Computed values

ZnMg3SeTe3 [Pmm2] by r²SCAN → ΔHf -0.99 eV/atom
Nb3B4 [Immm], -2.4% biaxial strain in the (100) plane, other dimensions held by MACE-MPA-0 (machine-learned potential) (remark: without LO-TO splitting) → highest phonon wavenumber at q = 0 (without LO–TO splitting) 816 cm-1
Ag8In [I4/mmm] by LAK → D(E) averaged from about 0.2 eV below to about 0.2 eV above EF 0.270 states/eV per atom
CdHfN2 [P3m1] by SevenNet-0 (machine-learned potential) → ΔHf -0.79 eV/atom
GaB3N3As [P3m1] by HSE12s → lowest zone-centre optic mode frequency (negative when imaginary) 117.7 cm-1
Na2KPO4 [I-42m] by MACE-MPA-0 (machine-learned potential) → C44 30.57 GPa, Poisson's ratio (Voigt–Reuss–Hill average) 0.282, longitudinal acoustic velocity (polycrystalline average) 5.407 km/s, S-wave velocity of the polycrystalline material 2.980 km/s, Debye temperature from elastic constants 404.2 K
Sr3PbSe4 [P4/mmm] by r²SCAN → ΔHf -1.96 eV/atom
Ni3Au2Bi [P-6m2] by HSE → atomic volume 16.7 Å³/atom
BaTaP2 [R-3m] by vdW-DF-C09 → ΔHf -0.89 eV/atom
Pd2Ag3 [R-3m] by GGA-PBEsol → C33 245.7 GPa, C44 40.58 GPa, Poisson's ratio (Voigt–Reuss–Hill average) 0.354, longitudinal acoustic velocity (polycrystalline average) 4.357 km/s, S-wave velocity of the polycrystalline material 2.070 km/s, Debye temperature from elastic constants 276.9 K
Cs4Sn3PbSb4 [P3m1], -2.4% biaxial strain in the (10-10) plane by r²SCAN → calculated smallest direct gap 0.549 eV
HfRh2Al [Fm-3m] by r²SCAN → calculated energy gap 0.00 eV
Cu2ZnSnS4 [I-4], +2.4% biaxial strain in the (001) plane by GGA-PBEsol (remark: doubtful: the gap is so narrow that the bands may be crossed or inverted) → calculated smallest direct gap 0.032 eV
Ti3Zn [P6_3/mmc] by HSE → ΔHf -0.03 eV/atom
Al8P4As3Sb [P3m1], -2.25% uniaxial strain along [11-20] by r2SCANh → calculated energy gap 0.79 eV
Bi7AsS12 [Pm] by r2SCAN+D3(BJ) (remark: doubtful: the cell and its end members may not have kept one structure) → energy relative to the composition-weighted average of As2S3 and Bi2S3 in their Pnma forms 12.93 meV atom⁻¹
TiMo3CN3 [Pm-3m] by SevenNet-l3i5 (machine-learned potential) → lowest zone-centre optic mode frequency (negative when imaginary) -216.7 cm-1
AgCu2Sn2 [P-6m2] by AM05 → calculated energy gap 0.00 eV
In4BSb5 [R3m] by PET-OMat-S (machine-learned potential) → atomic volume 32.8 Å³/atom
BAl3Sb4 [R3m], at 1.5 GPa by r²SCAN → lattice parameter a 4.176 Å, unit-cell parameter c 41.47 Å, ρ 4.604 g/cm³, average nearest-neighbor distance ⟨dNN⟩ 2.509 Å, d_min(Al–first shell) 2.601 Å, longest Al–X distance (X = first-shell neighbor) 2.657 Å
Cu6GaGe [P-6m2], on the lattice of Cu6SnGe by HSE → calculated energy gap 0.00 eV
Cd3ZnO4 [P-43m], -1% biaxial strain in the (110) plane by r2SCAN+D3(BJ)-ATM → atomic volume 14.8 Å³/atom
In3AsS3 [Cm], +3% uniaxial strain along [001] by HSE → longest In–X distance (X = first-shell neighbor) 2.636 Å, mean transverse strain ε_trans -0.544 %
SrCaF2 [R-3m] by HSE → D(E) averaged from about 0.2 eV below to about 0.2 eV above EF 0.142 states/eV per atom, G_VRH 21.58 GPa, aggregate Young's modulus Y (VRH) 55.54 GPa, C11 72.57 GPa, C12 29.96 GPa, C13 27.40 GPa
HfZr3Ir4As4 [P-43m] by BEEF-vdW → bulk modulus 151 GPa
HfTi2S5Se [P3m1] by r2SCAN+D3(BJ) → lowest zone-centre optic mode frequency (negative when imaginary) 23.78 cm-1
SiSn [Imm2], at 4 GPa by r²SCAN → calculated energy gap 0.15 eV
SrLaNi2Sb2 [P-3m1] by HSE → calculated energy gap 0.00 eV
TaPdGeSi [Pmn21] by vdW-DF-C09 (remark: doubtful: it includes the strain energy of another functional's geometry) → ΔHf -0.24 eV/atom
Sr2Ir2GaGe [P4mm] by vdW-DF3-opt1 → ΔHf -0.59 eV/atom
Ti2AlC [R3m] by WC (remark: doubtful: it includes the strain energy of another functional's geometry) → ΔHf -0.75 eV/atom
In3O2 [R-3m] by r²SCAN → atomic volume 18.6 Å³/atom